First-principles data

1. Cs2PbSnBr5Cl in Amm2, #38: PBEsol (remark: doubtful: the cell and its end members may not have kept one structure) energy of mixing ΔE_mix (reference states: Cs2PbSnBr6 and Cs2PbSnCl6, both in space group P4/mmm) 0.595 meV atom⁻¹
2. SnSi3Ge4 in P-43m: MACE-MPA-0 (machine-learned potential) energy of mixing ΔE_mix (reference states: SiGe and SnGe, both in space group F-43m) 42.15 meV atom⁻¹